Computed values

zirconium(III) nitride in Fm$\bar{3}$m, B substituting for N at the cation-centred (111) coherent twin boundary by r2SCAN meta-GGA => net atomic charge of B from Bader analysis, site nearest the fault plane -2.09 e, distance between boron and its closest atom, for B on the site nearest the fault plane 2.277 angstrom, Bader charge of B far from the fault -2.15 e, shortest bond length of B in the bulk-like region away from the fault 2.299 angstrom, defect relaxation volume away from the fault, in the bulk-like region 4.7 Å^3